DFT results

| Compound | Space group | Case | Method | Remark | Volume [Å³ per atom] |
|---|---|---|---|---|---|
| NbSeTe | P3m1 | - | PBE+D3(BJ) | - | 23.2 |
| W2S3Te | Imm2, #44 | +0.8% equibiaxial strain in (010) | PBE+D3(BJ) | - | 19.6 |
| InGaAl2S5O | P1 | +3% biaxial strain in the (001) plane | PBEsol | - | 19.6 |
| TaNbW2S8 | Cmmm, #65 | - | PET-OMAD-S (machine-learned potential) | - | 18.8 |
| CrNbN2 | R-3m, #166 | - | PBEsol | - | 9.4 |
| CuPt-ordered Ga2AsSb | R3m, #160 | +0.8% equibiaxial strain in (11-20) | PET-OMat-S (machine-learned potential) | - | 27.2 |
| FeCo3 | Pm-3m, #221 | - | PBE | - | 11.1 |
| HfTiSi4 | Amm2, #38 | +1.5% strain applied along the [100] axis | PBE | - | 15.5 |
| SiGe7 | P3m1, #156 | - | PET-OMAD-S (machine-learned potential) | - | 22.4 |
| CrMoO6 | Imma, #74 | under an applied pressure of 4.5 GPa | CHGNet 0.3.0 (machine-learned potential) | - | 13.5 |
| Nb2S5 | Cmmm, #65 | - | LDA | - | 23.4 |
| Fe3Co2Ni | Cmmm, #65 | +2% equibiaxial strain in (001) | EAM (force field) | doubtful: it relaxed to a cell whose proportions differ from the given one's by over 8% | 11.5 |